Computed values

We ran DFT (r2SCAN) on As1 Cu3 S4 [#6] and found that its density of states within about 0.4 eV of the Fermi level is 0.450 states/eV per atom and its energy relative to the Pmn21 order is 86.41 meV/atom.
We ran r²SCAN+D3(BJ) on Fe1 Ta1 Te2 [#156] (spin spiral, turn angle 120°) and found that its density of states within about 0.4 eV of the Fermi level is 0.374 states/eV per atom and its largest spin moment on one atom is 1.599 μB.
When Ca2 Sc3 Se6 [#12] is calculated with DFT (r2SCAN), the density of states within about 0.4 eV of the Fermi level is 0.359 states/eV per atom, the shear modulus (Hill average) is 37.94 GPa, the Young's modulus (Hill average) is 92.76 GPa, the Poisson's ratio (Hill average) is 0.222, the longitudinal speed of sound in a polycrystal is 4.993 km/s and the transverse speed of sound in a polycrystal is 2.984 km/s.
When Cr1 Ga1 [#221] is calculated with DFT (PBEsol), the density of states within about 0.4 eV of the Fermi level is 0.929 states/eV per atom and the largest spin moment on one atom is 2.598 μB.
We ran AM05 on Rh6CoNiAl8 [I4/mmm] (+1.5% biaxial strain in the (001) plane) and found that its density of states within about 0.4 eV of the Fermi level is 0.386 states/eV per atom.
We ran DFT (PBEsol) on Sb6 Sc1 Y5 [#12] ((001) biaxial strain, ε<sub>∥</sub> = +1.5%, ε<sub>⊥</sub> = 0) and found that its density of states within about 0.4 eV of the Fermi level is 0.177 states/eV per atom, its energy relative to the unstrained cell is 5.434 meV/atom and its mean in-plane stress, positive in tension is 2.062 GPa.
We ran DFT (PBEsol) on Ru3CuPtNi7 [Pmmm] (on the lattice of Fe3CuPtNi7) and found that its density of states within about 0.4 eV of the Fermi level is 1.594 states/eV per atom.
When Ge1 Ni3 Pd1 Ru2 Si2 [#38] (Amm2 configuration, 67% heteroatomic pairs) is calculated with DFT (PBEsol), the density of states within about 0.4 eV of the Fermi level is 0.593 states/eV per atom.
We ran rev-vdW-DF2 on ordered Ge<sub>0.875</sub>Si<sub>0.125</sub>C [#160] and found that its density of states within about 0.4 eV of the Fermi level is 0.165 states/eV per atom.
When Mn1 Pd4 Pt1 [#12] is calculated with rVV10, the density of states within about 0.4 eV of the Fermi level is 1.085 states/eV per atom and the largest spin moment on one atom is 3.750 μB.
When YMn3In9 [C2/m] is calculated with HISS, the density of states within about 0.4 eV of the Fermi level is 0.359 states/eV per atom, the spin polarisation near the Fermi level is -17.85 % and the largest spin moment on one atom is 4.206 μB.
When Mo1 S8 V2 W1 [#25] (keeping the Ta<sub>2</sub>MoWS<sub>8</sub> lattice) is calculated with rVV10, the density of states within about 0.4 eV of the Fermi level is 0.573 states/eV per atom.
We ran HSEsol on C6 Si3 Ta2 Ti1 [#156] (under biaxial strain of +2% in the (11-20) plane) (remark: doubtful: the average over energy may be far from the value at the Fermi level itself, and can even change the other way) and found that its density of states within about 0.4 eV of the Fermi level is 0.248 states/eV per atom.
We ran HISS on La4SbS7 [P-4m2] (on the lattice of La4AsS7) and found that its density of states within about 0.4 eV of the Fermi level is 0.167 states/eV per atom.
When MnSnS4 [P2/m] (no spin) is calculated with r²SCAN+rVV10, the density of states within about 0.4 eV of the Fermi level is 0.972 states/eV per atom and the energy relative to the ferromagnetic start is 1967 meV per Mn atom.
When Ag8 Cu1 In3 [#156] is calculated with MS-B86bl, the density of states within about 0.4 eV of the Fermi level is 0.295 states/eV per atom.